With r2SCAN, we obtain for Mg2CdZnS4 (space group Cm) (at 3 GPa) a lattice constant a of 6.829 Å, a lattice constant b of 11.80 Å, a lattice constant c of 13.01 Å, a density of 3.423 g/cm³, a mean distance to the nearest neighbour of 2.368 Å and a shortest distance from Mg to its first shell of neighbours of 2.392 Å.

With rev-vdW-DF2, we obtain for TeS₂ (space group P6₃/mmc, no. 194) an energy relative to the P212121 structure of 114.5 meV/atom.

With LDA, we obtain for W4Pd5Pt3 (space group C2) a density of states within about 0.4 eV of the Fermi level of 0.551 states/eV per atom.

With r2SCAN+rVV10, we obtain for LaSiTe₃ (space group P-31m, no. 162) (remark: doubtful: it includes the strain energy of another functional's geometry) a formation energy of -0.91 eV/atom.